According to revTPSS, Al substituting for Zn (site 3 of 3) in Mg2Zn3O5 in R3m (11.1% Al) has a calculated widest gap near the Fermi level of 1.183 eV and a calculated gap between filled and empty levels of 0.000 eV. In the lab, Zn0.6Mg0.4O (alloy, wurtzite, P63mc) shows an optical gap of 4.35 eV (film, 298 K, approximate, excitonic absorption edge, barrier layers, optical transmittance).